Computed values

At the HSE06 on r2SCAN geometries level, an O atom (bonded to 2 In and 2 Ga; 2.75 Å from the defect) at an O vacancy holding one H (charge +1; as H on metal; the missing O was bonded to 3 In and 1 Zn; nearest metals Zn at 2.0 Å, In at 2.0 Å, In at 2.7 Å, In at 3.1 Å and Ga at 3.3 Å) in a-InGaZnO4 (cooling rate 3 K/ps) (remark: such values missed their lab check; a learned potential made the glass) shows a quadrupole coupling C_Q of ¹⁷O of -1.49 MHz.